First-principles data

Formula & Space group & Case & Functional & Remark & Result \\
\hline
La4HfTi2O12 & R-3 & - & GGA-PBEsol & - & atomic volume 12.5 Å^3/atom \\
In$_7$P$_4$As$_2$Sb & Cm & In$_{P}^{0}$ center (site 4 of 4), 42-atom cell & HSE & doubtful: the moment doesn't fit the electron count, so bands are partly filled on this k-mesh & calculated gap between the highest occupied and lowest unoccupied levels 0.000 eV; net spin magnetisation per cell 1 μ_B; largest atomic spin magnetic moment 0.126 μ_B \\
La3Pd & Cmcm & neutral La vacancy (14-fold site), 24-atom cell & OFR2 & - & density of electronic states g(E) within roughly 0.4 eV on either side of the Fermi level 1.371 states/eV per atom \\
CuInSn$_2$ & P4/mmm & - & LDA & - & density of electronic states g(E) within roughly 0.4 eV on either side of the Fermi level 0.409 states/eV per atom \\
Cu3Au-type Ni$_3$In & - & Sn$_{In}$ center, 1 in 8 & LDA & - & density of electronic states g(E) within roughly 0.4 eV on either side of the Fermi level 1.268 states/eV per atom; electron spin polarization in an energy window around E$_F$ -7.15 %; net spin magnetisation per cell 1.664 μ_B; largest atomic spin magnetic moment 0.077 μ_B \\
HfVBr$_6$ & P$\bar{3}$1m & Hf$_{i}^{0}$ center, 24-atom cell & vdW-DF-C09 & - & net spin magnetisation per cell 8.926 μ_B; largest atomic spin magnetic moment 2.387 μ_B \\
BaAl2S2Se2 & Cccm & As substituting for S, 1 in 8 & DD-r2SCANH & doubtful & calculated largest eigenvalue gap in the neighborhood of the Fermi level 2.103 eV \\
Pb5SnSe6 & Amm2 & sheet, 2 layers & HSE & - & calculated minimum direct energy gap 1.444 eV \\
Hf2Sn2S3Se5 & P3m1 & neutral Hf interstitial, 36-atom cell & r2SCAN+D3(BJ) & - & largest host-atom relaxation distance 0.415 Å \\
Fe6Co2PdNi3 & P2/m & - & TM & - & density of electronic states g(E) within roughly 0.4 eV on either side of the Fermi level 0.873 states/eV per atom; electron spin polarization in an energy window around E$_F$ -48.78 %; largest atomic spin magnetic moment 2.678 μ_B \\
Ta$_4$Nb$_3$VC$_8$ & P2/m & - & r²SCAN & - & density of electronic states g(E) within roughly 0.4 eV on either side of the Fermi level 0.359 states/eV per atom \\
FeRh$_2$Al$_8$ (001) surface & Immm & 16.0 Å film & r2SCAN+rVV10 & not the ground state & E$_{vac}$ − E$_F$ 4.66 eV \\
Mo2Ga2C & P63/mmc & - & OFR2 & - & density of electronic states g(E) within roughly 0.4 eV on either side of the Fermi level 0.428 states/eV per atom \\
Ti$_6$CO$_2$ & Pnnm & V$_{C}^{0}$ center, 36-atom cell & HSE & - & density of electronic states g(E) within roughly 0.4 eV on either side of the Fermi level 0.420 states/eV per atom \\
Al$_3$P$_2$Sb & P3m1 & As$_{P}$ center (site 1 of 2), 1 in 18 & LDA & doubtful: it includes the strain energy of another functional's geometry & substitution energy 0.19 eV \\
BaLaSiGe & Cmc2$_1$ & - & MACE-MPA-0 (machine-learned potential) & - & atomic volume 29.5 Å^3/atom \\
ordered Mg$_{0.4}$Cd$_{0.6}$Se$_{0.4}$Te$_{0.6}$ & I$\bar{4}$m2 & - & GGA-PBEsol & - & calculated energy band gap 1.10 eV \\
Ba$_6$RhPd$_2$Au & R3 & - & r²SCAN & - & a-axis lattice constant 7.928 Å; unit-cell parameter c 21.56 Å \\
SnSe5 & C2/m & - & r2SCAN+D3(BJ) & - & a-axis lattice constant 12.57 Å; unit-cell parameter b 3.803 Å; unit-cell parameter c 6.450 Å \\
MnAlB (010) surface & C2/m & 4.4 Å film & r²SCAN & - & density of electronic states g(E) within roughly 0.2 eV on either side of the Fermi level 0.390 states/eV per atom; electron spin polarization in an energy window around E$_F$ -6.20 %; largest atomic spin magnetic moment 2.759 μ_B \\
MnCo$_4$Ni$_4$ (100) surface & I4/mmm & 7.4 Å film & GGA-PBEsol & - & E$_{vac}$ − E$_F$ 4.57 eV \\
Al2TeSeS3 & Cm & - & rev-vdW-DF2 & - & harmonic mean of the directional hole effective masses 0.353 m0; maximum zone-centre vibrational frequency of the computational cell 458.9 cm⁻¹ \\
Ti$_5$Co$_3$Al$_2$ & P4/mmm & - & BEEF-vdW & - & magnetic moment 0.28 μ_B/atom \\
YPd$_2$Zn$_4$ (100) surface & P4$_2$/mnm & 3.7 Å film & GGA-PBEsol & - & E$_{vac}$ − E$_F$ 3.91 eV \\